DFT results

Compound; Symmetry; Functional; avg. Bader vol. (Na) [Å³]; avg. Bader vol. (Bi) [Å³]; avg. Bader vol. (Np) [Å³]; avg. Bader vol. (Te) [Å³]
NpBi₂Na₃Te₆; C2/m; r²SCAN+rVV10; 10.3; 26.2; 24.0; 47.1